DFT results

When the Ge-H pair (Ge<sub>Si</sub>–H<sub>i</sub>) in diamond cubic silicon [Fd-3m] (total magnetic moment 0 μB for q = +1 and 1 μB for q = 0) is calculated with HSE06 hybrid DFT (remark: one charge is never the lowest (negative U); such energies were too low in their lab check), the vertical emission energy for radiative capture of an electron by the defect in charge state +1 is 0.14 eV, the vertical photoionization energy for electron emission from charge state 0 is 0.22 eV, the vertical luminescence energy for valence-band hole capture, initial defect charge 0 is 0.92 eV and the vertical photoionisation energy for hole release from charge state +1 is 1.00 eV.